Calculated properties

Q: What does detailed balance with unit sticking on rev-vdW-DF2 give for the PF3/Rh(100) adsorption system (remark: this method missed its lab check on binding energies)?
A: The common logarithm of the desorption rate coefficient k_des in s⁻¹ at 200 °C is -2.3, the common logarithm of the desorption rate coefficient k_des in s⁻¹ at 300 °C is 0.9 and the common logarithm of the desorption rate coefficient k_des in s⁻¹ at 400 °C is 3.2.

Task: estimate the detailed balance with unit sticking on r2SCAN+rVV10//rev-vdW-DF2 result for atomic iodine adsorbed on Al-terminated NiAl(100) (remark: the same calculation in rev-vdW-DF2 missed its lab check on binding energies).
Answer: common logarithm of the desorption rate coefficient k_des in s⁻¹ at 200 °C -22.7, common logarithm of the desorption rate coefficient k_des in s⁻¹ at 300 °C -16.3 and common logarithm of the desorption rate coefficient k_des in s⁻¹ at 400 °C -11.8